First-principles data

compound	system	functional	remark	initial-state contribution to the O 1s binding energy shift from the average over O atoms in the defect-free film [eV]	initial-state ΔBE(O 1s) vs. the same atom without the defect [eV]
a-InGaZnO$_4$	O atom (bonded to 1 In and 2 Ga; 2.80 Å from the defect) at an O vacancy (charge 0; the missing O was bonded to 1 In, 1 Ga and 1 Zn; nearest metals Ga at 1.8 Å, In at 2.1 Å, Zn at 2.4 Å, Ga at 2.8 Å and Ga at 3.2 Å)	r2SCAN meta-GGA	not checked against measurements; a learned potential made the glass; it may ionize in a larger cell; with the core hole its sign may differ	0.03	0.17